{"compound": "Pt1 Rh2 Zn8", "space_group": "Immm", "method": "r²SCAN", "field gradient Vzz (Rh) [×10²¹ V/m²]": 5.12, "field gradient's asymmetry (Rh)": 0.35}
{"compound": "Y2Zn2Ga", "space_group": "Cmmm", "method": "r²SCAN", "interband ε2 (0.5 eV)": 66, "interband ε2 (0.75 eV)": 32, "interband ε2 (1 eV)": 19, "interband ε2 (1.25 eV)": 15, "interband ε2 (1.5 eV)": 17, "interband ε2 (2 eV)": 12}
{"compound": "Ga2 S2 Te1", "space_group": "Cc", "method": "r²SCAN", "r2SCAN gap without the coupling [eV]": 2.01}
{"compound": "Au1 Pt3 Th4", "space_group": "Imm2", "method": "r²SCAN", "resistivity times mean free path along worst axis [×10⁻¹⁶ Ω m²]": 18.9}
{"compound": "Br5 Cs1 Pb1 Rb2", "space_group": "Immm", "method": "r²SCAN shifted to the HSE06 gap with spin–orbit coupling", "refractive index at long wavelengths": 1.83, "electronic permittivity": 3.35, "refractive index at 589 nm": 1.94, "birefringence at long wavelengths": 0.125, "birefringence at 589 nm": 0.248, "Abbe number": 5.7}
{"compound": "Au4 Si3 Y2 Zn1", "space_group": "P4̄m2", "method": "r²SCAN", "mean Bader charge (Y) [e]": 1.80, "mean Bader charge (Au) [e]": -1.27, "mean Bader charge (Zn) [e]": 0.40, "mean Bader charge (Si) [e]": 0.37}
{"compound": "RaMn2Am2O7", "space_group": "I4/mmm", "method": "r²SCAN+U", "volume [Å³ per atom]": 13}
{"compound": "Sc2VO5", "space_group": "Pna21", "method": "r²SCAN+U", "magnetisation [T]": 0.13}
{"compound": "Co4 Ga4 Y3", "space_group": "I4̄3m", "method": "r²SCAN", "plasma frequency [eV]": 1.74, "rms Fermi velocity [×10⁵ m/s]": 1.77, "resistivity times mean free path [×10⁻¹⁶ Ω m²]": 30.5}
{"compound": "Cl6 Cs2 Pb1 Zn1", "space_group": "Fm3̄m", "method": "r²SCAN+rVV10", "highest NQR line (Cl) [MHz]": 10.9}
{"compound": "Ag2 Mo2 O11 Se2", "space_group": "C2/c", "method": "r²SCAN", "volume [Å³ per atom]": 14}
{"compound": "Co1 Ga4 Ni1 Sc2", "space_group": "Amm2", "method": "r²SCAN", "electrons per atom (filled shells, Ga 4s)": 1.1, "band centre from the Fermi level (filled shells, Ga 4s) [eV]": -6.79, "electrons per atom (filled shells, Ga 4p)": 2.4, "band centre from the Fermi level (filled shells, Ga 4p) [eV]": -3.21}